Simulation summary

crystal	space group	case	theory	remark	result
MgTiPt6	No. 123	neutral Vac_Mg, pure-element reservoirs, 32-atom supercell	r²SCAN+SOC	doubtful: it includes the strain energy of another functional's geometry	energy of formation 3.32 eV
YTiSi2O7	No. 5	neutral Vac_O (site 4 of 4), cell size N_atoms = 33	DFT (PBEsol)	doubtful	computed maximum gap around the Fermi energy 1.751 eV
Rb2LiIrH6	No. 164	(11-20) surface, 11.8 Å thick layer	hybrid DFT (HSE06)	-	electron affinity χ 1.51 eV
ordered Cd0.875Zn0.125S	No. 44	neutral Vac_Cd (site 2 of 4), pure-element reservoirs, 32-atom supercell	DFT (PBEsol)	-	energy of formation 2.32 eV